We ran HSE06+D3(BJ) on C8H6Cl4 (P-1) (remark: doubtful: it includes the strain energy of another functional's geometry) and found that its ΔEf is -0.16 eV per atom.

We ran GGA-PBEsol on intermetallic Sc4Pd3In (R-3m) and found that its ΔEf is -0.78 eV per atom.

When Nb2MoSi2 (niobium molybdenum silicide) (P4/mbm) is calculated with TPSS (remark: doubtful: it includes the strain energy of another functional's geometry), the ΔEf is -0.61 eV per atom.

When intermetallic CrCo3 (Pm-3m) is calculated with MS-PBEl, the ΔEf is 0.16 eV per atom.

When intermetallic Nb10Pb7 (P-31m) is calculated with r2SCAN+SOC, the ΔEf is 0.21 eV per atom.

When PdTe5 (palladium telluride) (Cmmm) is calculated with r²SCAN, the ΔEf is -0.13 eV per atom.

When AuPO2 (Pm) is calculated with rev-vdW-DF2, the ΔEf is -1.18 eV per atom.

When MgLi2SiS4 (I-42m) is calculated with r2SCAN-L, the ΔEf is -1.30 eV per atom.